DFT results

[HSE06 ΔSCF on r2SCAN+rVV10 geometries] AlN(0001) with 3/4 ML of F (1 ML = one per top-layer Al atom), surface Al atom (bonded to 3 N and F; 1.8 Å below the adsorbate-free surface's top heavy atom) beside intact adsorbed BCl3, at a coverage of 1.00/nm² (remark: its lab check passed, but had no case like this; the slab has an unscreened polarization field; the slab's own field lowers the top's lines by roughly 0.55 eV against the substrate's; its calibration, in a metal, may not carry over; a bond of the surface opens): Al 2p3/2 core ionization energy (relative to the vacuum level of the surface with no adsorbate, calibrated using one experimental peak) = 81.00 eV
[r2SCAN ΔSCF on r2SCAN+rVV10 geometries] clean a-Al₂O₃ slab, Al atom (bonded to 3 Cl, and to 2 O of the surface) of intact adsorbed AlCl3, at a coverage of 0.90/nm² (remark: its lab check passed, but had no case like this; one small patch, and a learned potential made the glass; partly dissociated, with a bond stretched by over 18%; its calibration, in a metal, may not carry over; a bond of the surface opens): Al 2p3/2 core ionization energy (relative to the vacuum level of the surface with no adsorbate, calibrated using one experimental peak) = 81.17 eV